At the hybrid DFT (HSE06) level, Al incorporated on the Ti sublattice in anatase (TiO₂) (net spin moment: 2 μB for charge +1, 1 μB for charge 0) (remark: the same atoms are lower as another defect; such values missed their lab check) shows an effective phonon energy at charge +1, +1/0 configuration coordinate of 37 meV, a Franck–Condon shift d_FC in charge state 0, from the geometry of charge state +1 of 1.37 eV, a Huang–Rhys factor in charge state 0, starting from the geometry of charge state +1 of 29, an effective phonon energy at charge 0, +1/0 configuration coordinate of 43 meV and a PL FWHM (0 K, electron capture, initial charge +1) of 0.59 eV.